DFT results

The reaction Ru(EtCp)2 → C14H17Ru* + H* (by C-H scission; Ru(EtCp)2 = bis(ethylcyclopentadienyl)ruthenium) at a full inhibitor layer of CF3COOH (bound by CF3COOH → C2O2F3* + ½ H2; 6.1 per nm²), less one molecule per cell, on clean Cu(111) (cell footprint 1.48 nm², gas pressure set to 10 Pa) was studied in transition-state theory on r²SCAN+rVV10 (remark: not checked against measurements; the adsorbed precursor is ionized, so this holds only at about one per cell; with estimated vibrations), where its k$_B$ T² d ln k/dT for the reaction from the adsorbed state at 250 °C equals 1.36 eV, its log10(A / s⁻¹) for the reaction from the adsorbed state at 250 °C equals 13.9 and its log10 of the forward rate constant from the adsorbed state (s⁻¹) at 250 °C equals 0.8. The reaction O-H* + SiMe3(NMe2) → O-SiMe3* + HNMe2 (SiMe3(NMe2) = (dimethylamino)trimethylsilane) on methylated amorphous SiO$_2$ with 2.8 Si-CH$_3$/nm² and 1.4 OH/nm² (model of SiOCH) (cell footprint 1.45 nm², gas pressure set to 10 Pa) was studied in transition-state theory on r²SCAN+rVV10 (remark: this method missed its lab check on sticking probabilities; one patch of a glass that a learned potential made; the slab may have a lower form), where its k$_B$ T² d ln k/dT for the reaction from the adsorbed state at 250 °C equals 0.62 eV, its log10(A / s⁻¹) for the reaction from the adsorbed state at 250 °C equals 11.9, its log10 of the forward rate constant from the adsorbed state (s⁻¹) at 250 °C equals 6.0, its log10 of the rate constant of the reverse reaction in s⁻¹ at 250 °C equals -0.4 and its log10 of the probability of reaction per gas-surface collision at 250 °C equals -5.1. The reaction O-H* + HfCl4 → O-HfCl3* + HCl at a full inhibitor layer of acetylacetone (enol) (bound by Hacac + OH* → C5H7O2* + H2O; 3.1 per nm²), less one molecule per cell, on non-crystalline Ta$_2$O$_5$ with 4.7 surface OH groups per square nanometer (cell footprint 1.27 nm², gas pressure set to 10 Pa) was studied in transition-state theory on rev-vdW-DF2//r²SCAN+rVV10 (remark: not checked against measurements; from a constrained structure, not a true saddle; one patch of a glass that a learned potential made; the slab has a lower form; with estimated vibrations), where its k$_B$ T² d ln k/dT for the reaction from the adsorbed state at 250 °C equals 0.71 eV, its log10 of the forward rate constant from the adsorbed state (s⁻¹) at 250 °C equals 6.2, its log10 of the rate constant of the reverse reaction in s⁻¹ at 250 °C equals 11.6 and its log10 of the probability of reaction per gas-surface collision at 250 °C equals 0.0. The reaction MoO2Cl2 → MoO2Cl* + Cl* at a full inhibitor layer of bis(dimethylamino)dimethylsilane (bound by SiMe2(NMe2)2 → SiC4H12N* + C2H6N*; 1.1 per nm²), less one molecule per cell, on pristine TiN(100) (cell footprint 1.78 nm², gas pressure set to 10 Pa) was studied in transition-state theory on r²SCAN+rVV10 (remark: not checked against measurements; its electronic state is in doubt; with estimated vibrations), where its k$_B$ T² d ln k/dT for the reaction from the adsorbed state at 400 °C equals 0.91 eV, its log10(A / s⁻¹) for the reaction from the adsorbed state at 400 °C equals 13.2, its log10 of the forward rate constant from the adsorbed state (s⁻¹) at 400 °C equals 6.4, its log10 of the rate constant of the reverse reaction in s⁻¹ at 400 °C equals 10.2 and its log10(forward TOF / s⁻¹) at 400 °C, without the back reaction equals 4.2. Within transition-state theory on rev-vdW-DF2//r²SCAN+rVV10, the reaction O-H* + MoCl5 → O-MoCl4* + HCl at a full inhibitor layer of bis(dimethylamino)dimethylsilane (bound by SiMe2(NMe2)2 + H* → SiC4H12N* + C2H7N; 2.0 per nm²), less one molecule per cell, on non-crystalline TiO$_2$ with 4.1 surface OH groups per square nanometer (cell footprint 1.46 nm², gas pressure set to 10 Pa) (remark: not checked against measurements; one patch of a glass that a learned potential made; with estimated vibrations) is found to have a k$_B$ T² d ln k/dT for the reaction from the adsorbed state at 400 °C of 0.91 eV, a log10 of the forward rate constant from the adsorbed state (s⁻¹) at 400 °C of 6.4, a log10 of the rate constant of the reverse reaction in s⁻¹ at 400 °C of 8.1 and a log10 of the probability of reaction per gas-surface collision at 400 °C of -1.9. Within transition-state theory on optB88-vdW//r²SCAN+rVV10, the reaction NH2* + benzotriazole → C6H4N3* + NH3 on amorphous Si$_3$N$_4$ with 4.3×10¹⁴ cm⁻² NH$_2$ and 4.3×10¹⁴ cm⁻² NH (cell footprint 1.16 nm², gas pressure set to 10 Pa) (remark: r2SCAN+rVV10 missed its lab check on sticking probabilities; its edge-sharing tetrahedra may be unusually reactive; one patch of a glass that a learned potential made; the saddle may be that of another motion; the slab has a lower form) is found to have a k$_B$ T² d ln k/dT for the reaction from the adsorbed state at 250 °C of 1.16 eV, a log10 of the forward rate constant from the adsorbed state (s⁻¹) at 250 °C of 1.7, a log10 of the rate constant of the reverse reaction in s⁻¹ at 250 °C of 4.3 and a log10 of the probability of reaction per gas-surface collision at 250 °C of -5.0. Within transition-state theory on optB88-vdW//r²SCAN+rVV10, the reaction Si2Cl6 → Si2Cl3* + Cl* + Cl* + Cl* (in which further bonds part too) on clean W(110) (cell footprint 1.13 nm², gas pressure set to 10 Pa) (remark: r2SCAN+rVV10 missed its lab check on sticking probabilities; a lower, reacted state exists) is found to have a k$_B$ T² d ln k/dT for the reaction from the adsorbed state at 250 °C of 0.11 eV, a log10 of the forward rate constant from the adsorbed state (s⁻¹) at 250 °C of 11.2 and a log10 of the probability of reaction per gas-surface collision at 250 °C of -0.4. The reaction Hf(NMe2)4 → C8H23HfN4* + H* (by C-H scission; Hf(NMe2)4 = tetrakis(dimethylamido)hafnium) at a full inhibitor layer of pyridine (bound by pyridine → C5H4N* + H*; 3.8 per nm²) on bare C54-TiSi2(001) (1.57 nm² cell, gas at 10 Pa) was studied in transition-state theory on r²SCAN+rVV10 (remark: not checked against measurements; the slab has a lower form; with estimated vibrations), where its k$_B$ T² d ln k/dT for the reaction from the adsorbed state at 250 °C equals 2.48 eV, its log10(A / s⁻¹) for the reaction from the adsorbed state at 250 °C equals 8.1, its log10 of the forward rate constant from the adsorbed state (s⁻¹) at 250 °C equals -15.8, its log10 of the rate constant of the reverse reaction in s⁻¹ at 250 °C equals 1.8 and its log10 of the probability of reaction per gas-surface collision at 250 °C equals -28.8. Within transition-state theory on optB88-vdW//r²SCAN+rVV10, the reaction O-H* + HfCl4 → O-HfCl3* + HCl at a full inhibitor layer of aniline (bound by aniline + OH* → C6H6N* + H2O; 3.6 per nm²), less one molecule per cell, on native cobalt oxide, modelled as wurtzite CoO(0001) with 5.7 bridging OH/nm² (cell footprint 1.40 nm², gas pressure set to 10 Pa) (remark: not checked against measurements; from a constrained structure, not a true saddle; the true top may be higher; this method nearly closes the oxide's gap; with estimated vibrations) is found to have a k$_B$ T² d ln k/dT for the reaction from the adsorbed state at 250 °C of 0.90 eV, a log10 of the forward rate constant from the adsorbed state (s⁻¹) at 250 °C of 4.5 and a log10 of the probability of reaction per gas-surface collision at 250 °C of 0.0. The reaction O-H* + Hf(MeCp)2Me2 → O-Hf(MeCp)2Me* + CH4 (Hf(MeCp)2Me2 = dimethylbis(methylcyclopentadienyl)hafnium) at a full inhibitor layer of bis(dimethylamino)dimethylsilane (bound by SiMe2(NMe2)2 + H* → SiC4H12N* + C2H7N; 1.7 per nm²), less one molecule per cell, on non-crystalline HfO$_2$ with 6.7 surface OH groups per square nanometer (cell footprint 1.19 nm², gas pressure set to 10 Pa) was studied in transition-state theory on rev-vdW-DF2//r²SCAN+rVV10 (remark: not checked against measurements; one patch of a glass that a learned potential made; with estimated vibrations), where its k$_B$ T² d ln k/dT for the reaction from the adsorbed state at 250 °C equals 1.00 eV, its log10 of the forward rate constant from the adsorbed state (s⁻¹) at 250 °C equals 1.9, its log10 of the rate constant of the reverse reaction in s⁻¹ at 250 °C equals -8.0, its activation energy from the local Arrhenius slope for gaseous product desorption at 250 °C equals 0.14 eV, its common logarithm of k$_{des}$ in s⁻¹ for the volatile product at 250 °C equals 11.6 and its log10 of the probability of reaction per gas-surface collision at 250 °C equals -6.4. The reaction Ru(EtCp)2 → C14H17Ru* + H* (by C-H scission; Ru(EtCp)2 = bis(ethylcyclopentadienyl)ruthenium) at a full inhibitor layer of butanethiol (bound by BuSH → C4H9S* + ½ H2; 5.7 per nm²), less one molecule per cell, on clean Ru(0001) (cell footprint 1.57 nm², gas pressure set to 10 Pa) was studied in transition-state theory on optB88-vdW//r²SCAN+rVV10 (remark: not checked against measurements; an unconfirmed saddle; with estimated vibrations), where its k$_B$ T² d ln k/dT for the reaction from the adsorbed state at 250 °C equals 0.87 eV, its log10 of the forward rate constant from the adsorbed state (s⁻¹) at 250 °C equals 4.4, its log10 of the rate constant of the reverse reaction in s⁻¹ at 250 °C equals 8.4 and its log10 of the probability of reaction per gas-surface collision at 250 °C equals -6.0. The reaction Ru(tmm)(CO)3 → Ru(tmm)(CO)2* + CO* (Ru(tmm)(CO)3 = tricarbonyl(trimethylenemethane)ruthenium) at a full inhibitor layer of butanal (bound by butanal → C4H7O* + ½ H2; 5.9 per nm²), less one molecule per cell, on bare Mo(110) (1.54 nm² cell, gas at 10 Pa) was studied in transition-state theory on rev-vdW-DF2//r²SCAN+rVV10 (remark: not checked against measurements; from a constrained structure, not a true saddle; the inhibitors move aside, over an unknown barrier; the top may be a constrained point on the way into the layer; with estimated vibrations), where its k$_B$ T² d ln k/dT for the reaction from the adsorbed state at 250 °C equals 2.08 eV, its log10 of the forward rate constant from the adsorbed state (s⁻¹) at 250 °C equals -9.1 and its log10 of the probability of reaction per gas-surface collision at 250 °C equals -24.9.